{"compound": "monoclinic KLaSiS4", "space_group": "P21", "method": "r2SCAN+rVV10", "density-of-states mass of the electrons [mₑ]": 2.20, "electron mass in the lightest direction [mₑ]": 1.10, "electron mass in the heaviest direction [mₑ]": 3.53, "electrons' distance to the next band at their edge [eV]": 0.52, "density-of-states mass of the holes [mₑ]": 3.15, "hole mass in the lightest direction [mₑ]": 0.31}
{"compound": "hexagonal indium monotelluride", "space_group": "P63/mmc", "measured": "InTe (tetragonal, I4/mcm): electron mass 0.09 m_e, hole mass 0.26 m_e", "method": "r²SCAN", "density-of-states mass of the electrons [mₑ]": 0.61, "electron mass in the lightest direction [mₑ]": 0.22, "electron mass in the heaviest direction [mₑ]": 0.31, "electrons' distance to the next band at their edge [eV]": 0.70, "density-of-states mass of the holes [mₑ]": 0.49, "hole mass in the lightest direction [mₑ]": 0.10}
{"compound": "orthorhombic Pb2OClF", "space_group": "Cmme", "method": "r²SCAN", "density-of-states mass of the electrons [mₑ]": 0.383, "electron mass in the lightest direction [mₑ]": 0.354, "electron mass in the heaviest direction [mₑ]": 0.421, "electrons' distance to the next band at their edge [eV]": 0.80, "density-of-states mass of the holes [mₑ]": 5.179, "hole mass in the lightest direction [mₑ]": 1.613}
{"compound": "orthorhombic NaZnAs", "space_group": "Pnma", "method": "r2SCAN+rVV10", "density-of-states mass of the electrons [mₑ]": 0.08, "electron mass in the lightest direction [mₑ]": 0.07, "electron mass in the heaviest direction [mₑ]": 0.11, "electrons' distance to the next band at their edge [eV]": 0.24, "density-of-states mass of the holes [mₑ]": 1.32, "hole mass in the lightest direction [mₑ]": 0.62}
{"compound": "thortveitite-type Cd2As2O7", "space_group": "C2/m", "method": "r²SCAN", "density-of-states mass of the electrons [mₑ]": 0.31, "electron mass in the lightest direction [mₑ]": 0.30, "electron mass in the heaviest direction [mₑ]": 0.32, "electrons' distance to the next band at their edge [eV]": 4.50, "density-of-states mass of the holes [mₑ]": 2.78, "hole mass in the lightest direction [mₑ]": 1.05}
{"compound": "tetragonal Cd2SnSe4", "space_group": "P-42m", "method": "r2SCAN+rVV10", "density-of-states mass of the electrons [mₑ]": 0.17, "electron mass in the lightest direction [mₑ]": 0.17, "electron mass in the heaviest direction [mₑ]": 0.22, "electrons' distance to the next band at their edge [eV]": 1.69, "density-of-states mass of the holes [mₑ]": 2.05, "hole mass in the lightest direction [mₑ]": 0.92}
{"compound": "SrAlSiH", "space_group": "P3m1", "method": "r2SCAN+rVV10", "density-of-states mass of the electrons [mₑ]": 1.87, "electron mass in the lightest direction [mₑ]": 0.25, "electron mass in the heaviest direction [mₑ]": 1.65, "electrons' distance to the next band at their edge [eV]": 1.81, "density-of-states mass of the holes [mₑ]": 0.85, "hole mass in the lightest direction [mₑ]": 0.65}
{"compound": "Hg2SO4", "space_group": "Pmma", "method": "r2SCAN+D4", "density-of-states mass of the electrons [mₑ]": 0.39, "electrons' least distance to the next band, among the states near their edge [eV]": 1.61, "electron mass in the lightest direction [mₑ]": 0.20, "electron mass in the heaviest direction [mₑ]": 0.61, "electrons' distance to the next band at their edge [eV]": 1.84, "density-of-states mass of the holes [mₑ]": 0.61}
{"compound": "tetragonal RbAgTe", "space_group": "I41md", "method": "r2SCAN+rVV10", "density-of-states mass of the electrons [mₑ]": 0.13, "electron mass in the lightest direction [mₑ]": 0.09, "electron mass in the heaviest direction [mₑ]": 0.18, "electrons' distance to the next band at their edge [eV]": 2.03, "density-of-states mass of the holes [mₑ]": 0.68, "hole mass in the lightest direction [mₑ]": 0.10}
{"compound": "ZnBe2I4Br2", "space_group": "P-4n2", "method": "r2SCAN+rVV10", "density-of-states mass of the electrons [mₑ]": 0.47, "electron mass in the lightest direction [mₑ]": 0.42, "electron mass in the heaviest direction [mₑ]": 0.51, "electrons' distance to the next band at their edge [eV]": 0.48, "density-of-states mass of the holes [mₑ]": 8.70, "hole mass in the lightest direction [mₑ]": 1.67}
{"compound": "trigonal CaAlSnH", "space_group": "P3m1", "method": "r2SCAN+rVV10", "density-of-states mass of the electrons [mₑ]": 1.73, "electron mass in the lightest direction [mₑ]": 0.21, "electron mass in the heaviest direction [mₑ]": 1.31, "electrons' distance to the next band at their edge [eV]": 1.49, "density-of-states mass of the holes [mₑ]": 0.43, "hole mass in the lightest direction [mₑ]": 0.17}
{"compound": "BPSe4", "space_group": "I222", "method": "r²SCAN", "density-of-states mass of the electrons [mₑ]": 0.84, "electron mass in the lightest direction in r2SCAN [mₑ]": 0.55, "electron mass in the heaviest direction [mₑ]": 1.85, "electrons' distance to the next band at their edge [eV]": 2.46, "density-of-states mass of the holes [mₑ]": 2.01, "hole mass in the lightest direction [mₑ]": 0.91}
{"compound": "orthorhombic HgSi2O4", "space_group": "Imma", "method": "r²SCAN", "density-of-states mass of the electrons [mₑ]": 2.03, "electron mass in the lightest direction [mₑ]": 0.47, "electron mass in the heaviest direction [mₑ]": 1.32, "electrons' distance to the next band at their edge [eV]": 1.23, "density-of-states mass of the holes [mₑ]": 3.35, "hole mass in the lightest direction [mₑ]": 0.84}
{"compound": "CaZn2As2", "space_group": "P-3m1", "method": "r²SCAN", "density-of-states mass of the electrons [mₑ]": 0.40, "electron mass in the lightest direction [mₑ]": 0.13, "electron mass in the heaviest direction [mₑ]": 3.70, "electrons' distance to the next band at their edge [eV]": 0.69, "density-of-states mass of the holes [mₑ]": 0.63, "hole mass in the lightest direction [mₑ]": 0.28}
{"compound": "orthorhombic CuCd2I5", "space_group": "Cmcm", "method": "r2SCAN+rVV10", "density-of-states mass of the electrons [mₑ]": 1.20, "electron mass in the lightest direction [mₑ]": 0.59, "electron mass in the heaviest direction [mₑ]": 1.08, "electrons' distance to the next band at their edge [eV]": 0.37, "density-of-states mass of the holes [mₑ]": 4.97, "hole mass in the lightest direction [mₑ]": 0.57}
{"compound": "tetragonal KMnBi", "space_group": "P4/nmm", "method": "r2SCAN+rVV10", "density-of-states mass of the electrons [mₑ]": 0.16, "electron mass in the lightest direction [mₑ]": 0.16, "electron mass in the heaviest direction [mₑ]": 0.21, "electrons' distance to the next band at their edge [eV]": 0.64, "density-of-states mass of the holes [mₑ]": 3.66, "hole mass in the lightest direction [mₑ]": 0.45}
{"compound": "rhombohedral AlGeTe3", "space_group": "R-3", "method": "r2SCAN+D4", "density-of-states mass of the electrons [mₑ]": 1.20, "electrons' least distance to the next band, among the states near their edge [eV]": 0.08, "electron mass in the lightest direction [mₑ]": 0.25, "electron mass in the heaviest direction [mₑ]": 0.99, "electrons' distance to the next band at their edge [eV]": 0.24, "density-of-states mass of the holes [mₑ]": 2.91}
{"compound": "β-HfNBr", "space_group": "R-3m", "method": "r²SCAN", "density-of-states mass of the electrons [mₑ]": 3.03, "electron mass in the lightest direction in r2SCAN [mₑ]": 0.60, "electron mass in the heaviest direction [mₑ]": 33, "electrons' distance to the next band at their edge [eV]": 1.28, "density-of-states mass of the holes [mₑ]": 1.36, "hole mass in the lightest direction [mₑ]": 0.56}
{"compound": "AgSH", "space_group": "R3m", "method": "r2SCAN+rVV10", "density-of-states mass of the electrons [mₑ]": 0.21, "electron mass in the lightest direction [mₑ]": 0.15, "electron mass in the heaviest direction [mₑ]": 0.46, "electrons' distance to the next band at their edge [eV]": 4.62, "density-of-states mass of the holes [mₑ]": 4.31, "hole mass in the lightest direction [mₑ]": 0.43}
{"compound": "tetragonal lead(IV) sulfide", "space_group": "I4/mcm", "method": "r²SCAN", "density-of-states mass of the electrons [mₑ]": 0.48, "electron mass in the lightest direction [mₑ]": 0.19, "electron mass in the heaviest direction [mₑ]": 0.21, "electrons' distance to the next band at their edge [eV]": 1.64, "density-of-states mass of the holes [mₑ]": 0.21, "hole mass in the lightest direction [mₑ]": 0.16}
{"compound": "tetragonal Cs2AgAuCl6", "space_group": "I4/mmm", "method": "r²SCAN", "density-of-states mass of the electrons [mₑ]": 2.39, "electron mass in the lightest direction [mₑ]": 0.26, "electrons' distance to the next band at their edge [eV]": 3.86, "density-of-states mass of the holes [mₑ]": 1.35, "hole mass in the lightest direction [mₑ]": 0.47, "hole mass in the heaviest direction [mₑ]": 0.48}
{"compound": "tetragonal FeGaAs2", "space_group": "I-42d", "method": "r²SCAN", "density-of-states mass of the electrons [mₑ]": 1.36, "electron mass in the lightest direction [mₑ]": 0.86, "electron mass in the heaviest direction [mₑ]": 6.35, "electrons' distance to the next band at their edge [eV]": 0.13, "density-of-states mass of the holes [mₑ]": 1.89, "hole mass in the lightest direction [mₑ]": 0.56}
{"compound": "GaOI", "space_group": "Pca21", "method": "r²SCAN", "density-of-states mass of the electrons [mₑ]": 0.30, "electron mass in the lightest direction [mₑ]": 0.27, "electron mass in the heaviest direction [mₑ]": 0.35, "electrons' distance to the next band at their edge [eV]": 2.70, "density-of-states mass of the holes [mₑ]": 2.23, "hole mass in the lightest direction [mₑ]": 0.59}
{"compound": "tetragonal germanium dioxide", "space_group": "I-42d", "method": "r²SCAN", "density-of-states mass of the electrons [mₑ]": 0.49, "electron mass in the lightest direction [mₑ]": 0.461, "electron mass in the heaviest direction [mₑ]": 0.516, "least vertical distance from the electrons' band to the next, near its edge [eV]": 4.51, "density-of-states mass of the holes [mₑ]": 13.864, "hole mass in the lightest direction [mₑ]": 4.508}
{"compound": "tetragonal TlBa2Ta3O10", "space_group": "P4/mmm", "method": "r²SCAN", "density-of-states mass of the electrons [mₑ]": 0.86, "electron mass in the lightest direction [mₑ]": 0.30, "electrons' distance to the next band at their edge [eV]": 0.67, "density-of-states mass of the holes [mₑ]": 5.39, "hole mass in the lightest direction [mₑ]": 1.39, "hole mass in the heaviest direction [mₑ]": 22.16}
{"compound": "Li4Ca3Si2N6", "space_group": "C2/m", "method": "r²SCAN", "density-of-states mass of the electrons [mₑ]": 1.10, "electron mass in the lightest direction [mₑ]": 0.34, "electron mass in the heaviest direction [mₑ]": 3.08, "electrons' distance to the next band at their edge [eV]": 1.60, "density-of-states mass of the holes [mₑ]": 2.03, "hole mass in the lightest direction [mₑ]": 0.55}
{"compound": "rhombohedral Ba2TiPoO6", "space_group": "R-3", "method": "r²SCAN", "density-of-states mass of the electrons [mₑ]": 4.13, "electron mass in the lightest direction [mₑ]": 1.87, "electron mass in the heaviest direction [mₑ]": 1.90, "electrons' distance to the next band at their edge [eV]": 0.10, "density-of-states mass of the holes [mₑ]": 1.03, "hole mass in the lightest direction [mₑ]": 0.43}
{"compound": "NbTe4Br", "space_group": "C2/c", "method": "r2SCAN+D4", "density-of-states mass of the electrons [mₑ]": 1.88, "electrons' least distance to the next band, among the states near their edge [eV]": 0.81, "electron mass in the lightest direction [mₑ]": 0.31, "electron mass in the heaviest direction [mₑ]": 2.00, "electrons' distance to the next band at their edge [eV]": 1.25, "density-of-states mass of the holes [mₑ]": 0.77}
{"compound": "tetragonal Cs2PdI2Cl4", "space_group": "I4/mmm", "method": "r²SCAN", "density-of-states mass of the electrons [mₑ]": 0.901, "electron mass in the lightest direction [mₑ]": 0.089, "electron mass in the heaviest direction [mₑ]": 3.615, "electrons' distance to the next band at their edge [eV]": 0.83, "density-of-states mass of the holes [mₑ]": 5.292, "hole mass in the lightest direction [mₑ]": 1.305}
{"compound": "α-sodium antimony disulfide", "method": "r2SCAN+rVV10", "density-of-states mass of the electrons [mₑ]": 1.47, "electron mass in the lightest direction [mₑ]": 0.20, "electron mass in the heaviest direction [mₑ]": 4.51, "electrons' distance to the next band at their edge [eV]": 0.14, "density-of-states mass of the holes [mₑ]": 0.37, "hole mass in the lightest direction [mₑ]": 0.23}
{"compound": "orthorhombic Sr2Pb", "space_group": "Pnma", "method": "r2SCAN+rVV10", "density-of-states mass of the electrons [mₑ]": 0.25, "electron mass in the lightest direction [mₑ]": 0.11, "electron mass in the heaviest direction [mₑ]": 0.34, "electrons' distance to the next band at their edge [eV]": 0.02, "density-of-states mass of the holes [mₑ]": 0.61, "hole mass in the lightest direction [mₑ]": 0.10}
{"compound": "α-mercurous molybdate", "method": "r2SCAN+D4", "density-of-states mass of the electrons [mₑ]": 2.29, "electrons' least distance to the next band, among the states near their edge [eV]": 0.00, "electron mass in the lightest direction [mₑ]": 0.26, "electron mass in the heaviest direction [mₑ]": 3.62, "electrons' distance to the next band at their edge [eV]": 0.34, "density-of-states mass of the holes [mₑ]": 1.10}